Calculated properties

Crystal & Case & Functional & Remark & Si 2p core-level binding-energy shift ΔEB from the average peak position inside the pristine silicon [eV] & Si 2p initial-state shift with respect to the average binding energy in the interior of the silicon without the defect [eV] & Si 2p final-state shift, referenced to the mean peak position in the interior of the pristine Si [eV] \\
\hline
structural model 2 of SiO2 on (001)-oriented Si & Si atom (bonded to 2 O at 1.59 to 1.61 Å, 1 F at 1.61 Å and 1 Si at 2.38 Å; bonded to the added F; 0.6 Å into the Si from the interface) at a regular Si-Si bond with added 2 F (charge 0; 1.1 Å into the Si from the interface) in a stack & PBEsol ΔSCF on HSE06 geometries & atoms' shifts narrowly missed their lab check; one small model of the interface; the frozen core made Si's shifts 12% too large in test molecules & 2.44 & 1.29 & 1.15 \\